Computed values

r2SCAN+rVV10 gives Sc2GaS in P63/mmc a calculated density of 4.15 g/cc, a decomposition energy ΔE$_{d}$ (compound minus competing phases) of 99 meV atom⁻¹, a cohesive energy (E$_{coh}$) of 4.99 eV/atom and a D(E$_{F}$) of 0.58 per eV per atom.

r2SCAN predicts that stannous phosphite in Cc, no. 9 has a calculated density of 3.66 g/cc, a decomposition energy ΔE$_{d}$ (compound minus competing phases) of 1 meV atom⁻¹ and a cohesive energy (E$_{coh}$) of 4.53 eV/atom.

HSE06 gives Zr8Ge7MoO32 in I-4 a calculated density of 6.10 g/cc and a decomposition energy ΔE$_{d}$ (compound minus competing phases) of 18 meV atom⁻¹.

r2SCAN gives MgSc$_{2}$O$_{4}$ in Fd$\bar{3}$m, no. 227 a calculated density of 3.54 g/cc, a decomposition energy ΔE$_{d}$ (compound minus competing phases) of 45 meV atom⁻¹ and a cohesive energy (E$_{coh}$) of 6.58 eV/atom.

r2SCAN+U gives NiTi$_{5}$Nb$_{18}$O$_{36}$ in P3, no. 143 a calculated density of 5.38 g/cc and a decomposition energy ΔE$_{d}$ (compound minus competing phases) of 48 meV atom⁻¹.

r2SCAN+U predicts that ordered Hf$_{0.5}$Ti$_{0.5}$O$_{2}$ in P2/c, no. 13 (no spin) has a calculated density of 7.23 g/cc. In the lab, Hf0.5Ti0.5O2 (Pbcn) shows a density of 7.21 g/cm³.

r2SCAN predicts that L12 Cu$_{3}$Ag in Pm$\bar{3}$m, no. 221 has a calculated density of 9.58 g/cc, a decomposition energy ΔE$_{d}$ (compound minus competing phases) of 101 meV atom⁻¹, a cohesive energy (E$_{coh}$) of 3.54 eV/atom and a D(E$_{F}$) of 0.29 per eV per atom.

r2SCAN predicts that Sc$_{3}$HfSi$_{8}$ in Pmm2, no. 25 has a calculated density of 4.47 g/cc, a decomposition energy ΔE$_{d}$ (compound minus competing phases) of 50 meV atom⁻¹, a cohesive energy (E$_{coh}$) of 5.18 eV/atom and a D(E$_{F}$) of 0.29 per eV per atom.

r2SCAN gives Os$_{3}$Rh in P$\bar{6}$m2, no. 187 a calculated density of 20.03 g/cc, a decomposition energy ΔE$_{d}$ (compound minus competing phases) of 16 meV atom⁻¹, a cohesive energy (E$_{coh}$) of 7.44 eV/atom and a D(E$_{F}$) of 0.74 per eV per atom.

r2SCAN gives RuAl$_{6}$ in Cmcm, no. 63 a calculated density of 4.03 g/cc, a decomposition energy ΔE$_{d}$ (compound minus competing phases) of 0 meV atom⁻¹, a cohesive energy (E$_{coh}$) of 4.33 eV/atom and a D(E$_{F}$) of 0.27 per eV per atom.

r2SCAN+rVV10 predicts that Zn2SiSe4 in I-42m has a calculated density of 4.79 g/cc, a decomposition energy ΔE$_{d}$ (compound minus competing phases) of 5 meV atom⁻¹ and a cohesive energy (E$_{coh}$) of 3.40 eV/atom.

r2SCAN+rVV10 predicts that AlTi$_{2}$O$_{5}$ in Cmcm, no. 63 has a calculated density of 3.91 g/cc, a decomposition energy ΔE$_{d}$ (compound minus competing phases) of 40 meV atom⁻¹ and a cohesive energy (E$_{coh}$) of 6.77 eV/atom.